Crystal, Symmetry, System, Functional, Remark, E_form [eV]
Cu2PdSiTe4, No. 121, "Cu_Si (q = 0) defect, relative to the pure elements, supercell of 32 atoms", vdW-DF-cx, doubtful: it includes the strain energy of another functional's geometry, 0.77
GeSi5C5Sn, P2, "neutral Si vacancy (site 2 of 3), 24-atom cell, from the pure elements", SevenNet-0 (machine-learned potential), -, 0.69
La2NiN2, No. 139, "V_Ni (q = 0) defect, relative to the pure elements, supercell of 25 atoms", DFT-LDA, doubtful: it includes the strain energy of another functional's geometry, 1.63
Mg14NiSn, P-6m2, "neutral C interstitial, 32-atom cell, from the pure elements", GGA-PBEsol, "doubtful: the cells may differ in a second way, such as a distortion that only some of them made, so their differences needn't come from the stated change", 0.96
Au4In3Sb3, No. 156, "V_Au (q = 0) defect (site 4 of 4), relative to the pure elements, supercell of 30 atoms", r2SCAN-L, doubtful: it includes the strain energy of another functional's geometry, 0.10
ScTi2Ru3, P4/mmm, "neutral Ti-on-Ru antisite (next to 6 Ru, 4 Sc and 4 Ti), 54-atom cell, from the pure elements", r2SCAN+SOC, doubtful: it includes the strain energy of another functional's geometry, 2.17
Cs2BeO2, No. 12, "V_Cs (q = 0) defect (5-fold site), relative to the pure elements, supercell of 30 atoms", r2SCAN+rVV10, doubtful: it includes the strain energy of another functional's geometry, 3.26
ScTiCu4In2, No. 123, "V_In (q = 0) defect (site 1 of 2), relative to the pure elements, supercell of 32 atoms", SevenNet-l3i5 (machine-learned potential), -, 1.65
ilmenite CdSnO3, -, "Sn_Cd (q = 0) defect, relative to the pure elements, supercell of 40 atoms", SOGGA11, doubtful: it includes the strain energy of another functional's geometry, 0.88
Sr3Ta2TiO9, No. 164, "V_O (q = 0) defect (next to 1 Ta and 1 Ti), relative to the pure elements, supercell of 30 atoms", vdW-DF-cx, doubtful: it includes the strain energy of another functional's geometry, 6.87
Ti3Ge2, No. 127, "V_Ti (q = 0) defect (4-fold site), Ge-rich case, periodic cell with 30 atoms", GGA-PBEsol, -, 1.75
LaCr2Si2C, P4/mmm, "neutral Si-on-Cr antisite, 24-atom cell, from the pure elements", GGA-PBEsol, -, 1.73